Computed values

Compound  Case  Functional  Remark  E_vac(modified) − E_vac(unmodified), each relative to the potential deep in the slab [eV]
Al2O3 (amorphous, OH-terminated, rearranged) with F substituted for OH at an areal density of 0.9 nm⁻²  periodic surface cell, 1.11 nm² in area  r2SCAN+rVV10  one patch of a glass that a learned potential made  0.18
H-terminated Si(100)-(2×1), one H per dimer atom, after substituting Cl for 1.7 H per nm²  periodic surface cell, 1.18 nm² in area  rev-vdW-DF2//r2SCAN+rVV10  r2SCAN+rVV10 missed its lab check on level shifts  0.37
TiO2 (anatase) (101) surface, clean before treatment, with O loss of 3.4 atoms/nm² compensated by 2 F per lost O  periodic surface cell, 1.16 nm² in area  RPBE//r2SCAN+rVV10  -  1.30
hydroxylated m-HfO2(-111) with singly coordinated and bridging OH at 2.3 and 2.3 per nm² respectively, after HF adsorption of 4.6 per nm²  periodic surface cell, 1.31 nm² in area  rev-vdW-DF2//r2SCAN+rVV10  a rebuilt layer, which a real surface needn't reach  -0.49
initially clean β-Si3N4(10-10) with 2.3 N/nm² replaced by F (3 F per N)  periodic surface cell, 1.32 nm² in area  HSE06//r2SCAN+rVV10  a rebuilt layer, which a real surface needn't reach  0.95
α-cristobalite SiO2(101) with 4.9 single silanols per nm², after adsorbing 0.6 HF per nm²  1.63 nm² cell  rev-vdW-DF2//r2SCAN+rVV10  -  0.15
AlN(10-10), with one OH on each top Al and one H on each top N, after replacing 1.1 OH per nm² by F  periodic surface cell, 0.93 nm² in area  HSE06//r2SCAN+rVV10  the starting surface has a lower form  0.24
rearranged bare β-Ga2O3(010) after 2-for-1 replacement of oxygen by chlorine (7.3 O replaced per nm²)  periodic surface cell, 1.37 nm² in area  RPBE//r2SCAN+rVV10  a rebuilt layer, which a real surface needn't reach  0.61